Simulation summary

- amorphous InGaZnO4 of low density (4.75 g/cm³), O atom (bonded to 1 In and 3 Zn; 3.36 Å from the defect) at an O vacancy (charge 0; the missing O was bonded to 2 In, 1 Ga and 1 Zn; nearest metals Zn at 1.8 Å, Ga at 1.9 Å, In at 2.6 Å, In at 2.6 Å and Ga at 3.3 Å): r²SCAN (remark: such values missed their lab check; a learned potential made the glass) ¹⁷O QCC (C_Q) -2.10 MHz, asymmetry parameter η of the electric field gradient tensor 0.04
- a-InGaZnO (In:Ga:Zn = 2:2:1), O atom (bonded to 2 Ga and 1 Zn at 1.83 to 1.94 Å), quenched, defect-free, sample ID 2: HSE06 on r2SCAN geometries (remark: such values missed their lab check; a learned potential made the glass) ¹⁷O QCC (C_Q) 5.23 MHz
- a-InGaZnO (In:Ga:Zn = 3:1:2), O atom (bonded to 2 In and 1 Ga; 3.83 Å from the defect) at an O vacancy holding two H (charge 0; as two H on metals; the missing O was bonded to 1 In, 1 Ga and 2 Zn; nearest metals Zn at 1.9 Å, Ga at 1.9 Å, Zn at 2.2 Å, In at 2.8 Å and Ga at 3.4 Å): HSE06 on r2SCAN geometries (remark: such values missed their lab check; a learned potential made the glass) ¹⁷O QCC (C_Q) 6.02 MHz
- a-InGaZnO (In:Ga:Zn = 5:1:6), O atom (bonded to 2 In, 1 Ga and 1 Zn; 2.96 Å from the defect) at interstitial H (charge -1; as H on metal; nearest metals Zn at 1.7 Å, Zn at 1.8 Å, Zn at 2.7 Å, Zn at 3.1 Å and Zn at 3.2 Å): LAK on r2SCAN geometries (remark: such values missed their lab check; a learned potential made the glass; usually not the lowest form at this charge) ¹⁷O QCC (C_Q) -2.47 MHz
- amorphous In-Ga-Zn oxide (In:Ga:Zn = 5:1:3), O atom (neighbours In at 2.09 Å (which has 5 O), In at 2.11 Å (5 O), In at 2.15 Å (5 O); 1.93 Å from the defect) at an O vacancy (charge +2; the missing O was bonded to 4 In; nearest metals In at 2.1 Å, In at 2.4 Å, In at 2.5 Å, In at 2.6 Å and Zn at 3.7 Å): LAK on r2SCAN geometries (remark: such values missed their lab check; a learned potential made the glass) ¹⁷O QCC (C_Q) 4.59 MHz, asymmetry parameter η of the electric field gradient tensor 0.50
- In2O3 with an amorphous structure, O atom (bonded to 4 In at 2.04 to 2.29 Å), quenched, defect-free, sample ID 1: r²SCAN (remark: such values missed their lab check; a learned potential made the glass) ¹⁷O QCC (C_Q) -3.91 MHz, asymmetry parameter η of the electric field gradient tensor 0.18
- amorphous In-Ga mixed oxide with a molar In-to-Ga ratio of 1:5, O atom (bonded to 3 Ga; 2.56 Å from the defect) at an O vacancy holding one H (charge -1; as H on metal; the missing O was bonded to 3 Ga; nearest metals Ga at 1.9 Å, Ga at 2.0 Å, Ga at 2.6 Å, Ga at 3.2 Å and Ga at 3.4 Å): r²SCAN (remark: such values missed their lab check; a learned potential made the glass; metals trap two of the electrons, and in HSE06 such forms are almost never as stable as charge +1) ¹⁷O QCC (C_Q) 4.89 MHz, asymmetry parameter η of the electric field gradient tensor 0.63
- a-InGaZnO (In:Ga:Zn = 1:1:2), O atom (bonded to 1 In, 1 Ga and 2 Zn; to 1 In, 1 Ga and 1 Zn without the defect; 2.98 Å from the defect) at interstitial H (charge -1; as H on metal; nearest metals Ga at 1.6 Å, Zn at 2.1 Å, Zn at 3.0 Å, In at 3.2 Å and Zn at 3.3 Å): LAK on r2SCAN geometries (remark: such values missed their lab check; a learned potential made the glass; usually not the lowest form at this charge; includes a lasting rearrangement of the glass) ¹⁷O QCC (C_Q) -3.40 MHz